Simulation summary

crystal	symmetry	case	theory	remark	result
gas-phase ion-pair formation e⁻ + SiMe2(NHMe) → SiMe2⁻ + NHMe⁺ (rearranged) + e⁻	-	-	ωB97M-V//ωB97X-D3(BJ)	not checked against measurements	0 K thermochemical limit for the reaction 8.65 eV
first transition state in the aqueous cleavage of the Si-N bond of Si(NHSiH3)2(OH)-NHSiH3 (a cluster model of silicon nitride) by OH⁻ with N(CH3)4⁺	-	3 further explicit waters, etchant at 1 mol/L, its parts already together, associative path; at this point: Si-O forms	ωB97M-V/SMD//B3LYP-D4	-	Wiberg bond order (WBO) of the silicon–nitrogen bond to the leaving group 0.76; intrinsic atomic orbital partial charge on the central silicon atom 1.75 e; IAO charge on the leaving N -1.18 e; Wiberg index for the partially formed Si-O bond 0.17
the gas-phase reaction YCl2(OiPr) → YCl2 + OiPr	-	-	a collision-limit estimate on ωB97M(2)//PBE0-D3(BJ)	not checked against measurements	common logarithm of an upper bound on the high-pressure-limit rate constant in s⁻¹ at 200 °C -36.4; common logarithm of an upper bound on the high-pressure-limit rate constant in s⁻¹ at 300 °C -26.8; common logarithm of an upper bound on the high-pressure-limit rate constant in s⁻¹ at 400 °C -20.0
substrate-free film of 10 cation layers cut parallel to (11-20) from a wurtzite-type ZnO crystal (P63mc)	-	with 1 × (3 O replaced by 2 N) on each face per 29 Å² cell	r2SCAN+rVV10	not checked against measurements; the k-mesh can miss a band edge	ionisation potential averaged over the two faces 5.19 eV; Eea averaged over the two sides 4.12 eV; calculated VBM–CBM gap (counting any surface states) 1.1 eV
baddeleyite-type hafnium oxide	-	Re at the Hf position (Re_Hf), in its lowest form at each charge	DD-r2SCAN	the supercell may bias an open shell's anisotropy; not checked against measurements	rate of change of formation energy with (001) in-plane biaxial tensile strain at charge 0 70 meV/%; ∂E_form/∂ε for [100] uniaxial loading with free lateral relaxation, tensile strain positive, charge 0 -11 meV/%
[Ru(H2O)6]²⁺ + NO3⁻ = [Ru(NO3)(H2O)5]⁺ + H2O (aqueous)	-	ligand, in any protonation state: nitrate	PBE0-D3(BJ)/SMD//B3LYP-D4 with no outer waters	the same calculation in ωB97M-V/SMD missed its lab check; the method's mean absolute error on like measurements is 8.8 log units	log10 of the association constant at 25 °C 4.9
reaction Al(CH3)2(Cp)* → Al(CH3)(Cp)* + CH3* on Al-terminated RuAl(100)	-	-	rev-vdW-DF2	this method missed its lab check	activation energy from the adsorbed reactant 0.76 eV; ETS − E(gas-phase reactant) -0.86 eV
Si(111) with every top Si atom bearing a single H	-	etch step (*Si)2SiH2 + H(g) → (*Si)SiH3 + *Si• (H• breaking the Si-Si back bond; once the site has reacted with 1 H2), 1.15 nm² cell	HSE06-D3(BJ)//r2SCAN+rVV10	not checked against measurements	ΔE from the separated reactants to the product -1.20 eV
the gas-phase ion-pair formation e⁻ + SnF4(PMe3) → SnF3(PMe3)⁺ (as loosely held pieces) + F⁻ + e⁻	-	-	ωB97M-V//ωB97X-D3(BJ)	not checked against measurements	0 K thermochemical limit for the reaction 6.41 eV
monoclinic HfO2 (P21/c) alloyed with Si at 6.25% of the metal sites	-	clamped to the polar phase's (001) plane at +1% biaxial strain, in its own lowest orientation, one quasi-random Hf30Si2O64 cell	DFT-LDA	not checked against measurements	calculated VBM–CBM gap (counting any defect levels) 4.0 eV
N + Lu system (two neutral atoms in free space)	-	lowest electronic state found, relative to the separate atoms	scalar-relativistic PBE0	not checked against measurements	interatomic potential energy U(r) at r = 0.5 Å 741.1 eV; interatomic potential energy U(r) at r = 0.6 Å 408.3 eV; interatomic potential energy U(r) at r = 0.7 Å 229.4 eV; interatomic potential energy U(r) at r = 0.8 Å 128.7 eV; interatomic potential energy U(r) at r = 0.9 Å 72.26 eV; interatomic potential energy U(r) at r = 1 Å 40.50 eV
the gas-phase ion-pair formation e⁻ + CF2=CFCH=CH2 → CH2CHCCF2⁺ + F⁻ + e⁻	-	parent molecule: 1,1,2-trifluoro-1,3-butadiene	PBE0-D3(BJ)//ωB97X-D3(BJ)	not checked against measurements	0 K thermochemical limit for the reaction 10.14 eV
the reaction AlH(dmap)* → Al(dmap)* + H* on Cu(111)	-	dmap: 1-dimethylamino-2-propoxide	RPBE//rev-vdW-DF2	-	activation energy from the adsorbed reactant 0.08 eV
α-Al2O3	R-3c	Nb on Al's site, charge +2, no free-carrier scattering, 1e20 defects/cm³, averaged over directions	HSE06 (partly with r2SCAN force constants) + T-matrix and Boltzmann transport	the same calculation in r2SCAN missed its lab check on dopants that give free carriers; may not be converged in the phonon mesh	lattice thermal conductivity at 300 K with defect scattering from the mass difference only 30.4 W m⁻¹ K⁻¹
Si DB (Si2O≡Si•) near the Si(001)/nitrided SiO2/HfO2 interface	-	0.4 Å into the Si from interface 4, the lower (001) face of Si against SiO2, total charge 0, reaction: Si• + H2 → Si-H + H	RPBE	one path at one site in one model; the released atom ends up bonded, not free; the same calculation in HSE06 missed its lab check	energy change from the isolated neutral dangling bond and gaseous H2 to the initial state 0.10 eV; total-energy change from separated reactants to separated products 1.09 eV
wurtzite AlN with Mg on 8.33% of the cation sites and V on 4.17% of the cation sites	-	stress-free, one quasi-random Al42Mg4V2N48 cell	r²SCAN	the same calculation in r2SCAN+rVV10 missed its lab check	kt2 (electromechanical coupling) 7.0 %
gas-phase reaction CoCp(CO)(NCMe) → CoCp(NCMe) + CO	-	NCMe: acetonitrile	a collision-limit estimate on PBE0-D3(BJ)	not checked against measurements; a ground state's spin is unsure	common logarithm of an upper bound on the high-pressure-limit rate constant in s⁻¹ at 200 °C 6.3; common logarithm of an upper bound on the high-pressure-limit rate constant in s⁻¹ at 300 °C 8.5; common logarithm of an upper bound on the high-pressure-limit rate constant in s⁻¹ at 400 °C 9.9
TiO2:Al,H (rutile, 1 Al_Ti + 1 H_i in 8 f.u.)	-	lowest arrangement found, (110) film clamped to the lattice of RuO2, space group P1, the ideal rutile cell's axes a ≤ b	PBEsol on r2SCAN+rVV10 geometries	this method missed its lab check	high-frequency dielectric constant along a 6.59; electronic dielectric constant ε∞ along b 6.69; optical dielectric constant along the c axis 7.23
amorphous InGaZnO4 of low density (5.24 g/cm³)	-	Zn atom (bonded to 4 O; 3.40 Å from the defect) at interstitial H (charge -1; as H on metal; nearest metals Zn at 1.6 Å, Zn at 1.7 Å, In at 3.3 Å, Zn at 3.4 Å and Zn at 3.4 Å)	HSE06 on r2SCAN geometries	such values missed their lab check; a learned potential made the glass; usually not the lowest form at this charge	C_Q(⁶⁷Zn) -17.0 MHz
sublimation 1/2 Cu2(C10H21N2)2(s) → CuC10H21N2(g) (C10H21N2 has SMILES CCC(C)N=C(C)[N-]C(C)CC)	-	molecular crystal, space group C2/c, 2 formula units per primitive cell, an ordered model of a disordered crystal	rev-vdW-DF2	this method missed its lab check on differences between like compounds; probably too high, as the crystal has no thermal expansion or disorder; the crystal's structure is less sure, from a coarse mesh; a very soft mode may overstate the entropy and pressure	molar entropy of sublimation at T = 298 K and p = 1 bar 254 J/(mol K)
Pca2_1 Hf0.5Zr0.5O2 (101) slab in vacuum (8 cation layers)	-	polar axis c, Hf and Zr in alternate planes, with 4 H2O taken up on each face per 37 Å² cell	one-shot HSE06 on r2SCAN+rVV10 orbitals and geometries	not checked against measurements; it may have no barrier to the lower form; some molecules are loosely bound and turn easily; sensitive to the arrangement of H; only metastable; the k-mesh can miss a band edge	bulk-referenced electron affinity (positive polarization face) -0.56 eV; bulk-referenced electron affinity (negative polarization face) 1.68 eV
non-polar orthorhombic (Pbcn) HfO2 with uncompensated vacancies on 6.25% of the O sites	-	stress-free, Hf32O60 cell	r2SCAN+rVV10	not checked against measurements	shortest edge length of the pseudo-cubic unit cell 4.942 Å; length of the middle pseudocubic axis 5.152 Å; largest pseudocubic lattice parameter 5.609 Å
an isolated pair of neutral V and Ba atoms	-	lowest electronic state found, head-on collision, by centre-of-mass energy	scalar-relativistic LDA	not checked against measurements	internuclear separation at closest approach for E = 1 eV 1.920 Å; internuclear separation at closest approach for E = 3 eV 1.811 Å; internuclear separation at closest approach for E = 10 eV 1.615 Å; internuclear separation at closest approach for E = 30 eV 1.388 Å; internuclear separation at closest approach for E = 100 eV 1.109 Å; internuclear separation at closest approach for E = 300 eV 0.861 Å
InP(001)/In0.5Ga0.5As heterostructure with In0.5Ga0.5As pseudomorphic to InP	-	interface 2	r²SCAN	the alloy is an ordered stand-in; not checked against measurements	conduction band offset (CBM of InP less that of In0.5Ga0.5As) 0.39 eV
W	Im-3m	free-standing 0.76 nm diameter [100] nanowire, 9 atoms per repeat, 300 K, current along the wire	RPBE on rescaled r2SCAN geometries	not checked against measurements	conductance in the ballistic limit 12.8 G₀; ballistic conductance per unit cross-sectional area 2.15 ×10¹⁵ S/m²; ratio of ballistic conductance per cross-sectional area to that of the bulk 2.38; conductivity normalised by its bulk value at the same constant τ 1.85
amorphous 10:1:1 indium-gallium-zinc oxide	-	O atom (bonded to 4 In; 2.77 Å from the defect) at interstitial H (charge -1; as H on metal; nearest metals In at 1.8 Å, In at 2.1 Å, In at 2.8 Å, In at 2.8 Å and In at 2.8 Å)	r²SCAN	such values missed their lab check; a learned potential made the glass; usually not the lowest form at this charge	nuclear quadrupole coupling constant C_Q of ¹⁷O -1.53 MHz; EFG tensor asymmetry 0.58
Cu2O(100) with a bridging OH density of 5.6 nm⁻², as a model of the native oxide on Cu	-	reaction Hf(NMe2)4 → Hf(NMe2)3* + NMe2* (Hf(NMe2)4 = tetrakis(dimethylamido)hafnium) at a full inhibitor layer of 3-hexyne (bound by hexyne + H* → C6H11*; 2.8 per nm²), less one molecule per cell,, 1.43 nm² cell	rev-vdW-DF2//r2SCAN+rVV10	not checked against measurements; a product has no bond to the surface, and might desorb	reaction energy before product desorption, relative to the separated reactants -0.59 eV
vanadium on Mo's site in free-standing monolayer MoS2 (2H) under 2% biaxial compression	-	-	HSE	such sites, shapes and spins missed their lab check	net magnetic moment from spin at q = +1 2 μB; d_min(V–S) in charge state +1 2.32 Å; Bader charge on V (q = +1) 1.45 e; net magnetic moment from spin at q = 0 1 μB; d_min(V–S) in charge state 0 2.29 Å; Bader charge on V (q = 0) 1.45 e
interstitial Ni in organosilicate glass (SiCOH) with a CH3/Si ratio of 2/3	-	charge 0, mean over cells	HSE06 on r2SCAN geometries	not checked against measurements; the glass is a bond-switching model; a saddle is unconfirmed	migration energy barrier to a distance of 10 Å, referenced to the lowest site 1.28 eV
clean Ru(0001) vs. methylated amorphous SiO2 as a proxy for SiOCH, with Si-CH3 and OH densities of 2.8 and 1.4 nm⁻²	-	initial uptake of tetrakis(dimethylamido)titanium with no inhibitor, precursor at 10 Pa	transition-state theory on optB88-vdW//r2SCAN+rVV10 (no better than guessing on published processes)	r2SCAN+rVV10 missed its lab check on sticking probabilities; first steps on ideal surfaces, not a film's selectivity; one patch of a glass that a learned potential made; the slab may have a lower form; this approach missed its lab check on selectivity; uptake on Ru(0001) may be too high; uptake on SiOCH may be too high	base-10 logarithm of the uptake rate on Ru(0001) relative to SiOCH at 150 °C 0.0; base-10 logarithm of the uptake rate on Ru(0001) relative to SiOCH at 250 °C 0.0; base-10 logarithm of the uptake rate on Ru(0001) relative to SiOCH at 350 °C 0.0
the aqueous conversion of [Ce(C6H4O2)(H2O)7]⁺ (tricapped trigonal prismatic, doublet, ligand bound by 2 phenolic O) to [Ce(C6H4O2)(H2O)7]⁺ (dodecahedral, doublet, ligand bound by 1 phenolic O)	-	ligand, in any protonation state: catecholate	ωB97M-V/SMD//B3LYP-D4 with no outer waters	not checked against measurements	standard ΔG at 25 °C 19.6 kJ/mol
amorphous In-Zn oxide (In:Zn = 1:2)	-	In atom (bonded to 6 O; 3.54 Å from the defect) at an O vacancy holding two H (charge +2; as one H on metal and a hydroxyl; the missing O was bonded to 2 In and 2 Zn; nearest metals Zn at 2.0 Å, In at 2.1 Å, In at 2.6 Å, Zn at 3.0 Å and Zn at 3.0 Å)	LAK on r2SCAN geometries	such values missed their lab check, which had only other elements; a learned potential made the glass	¹¹⁵In NQCC (C_Q) 109 MHz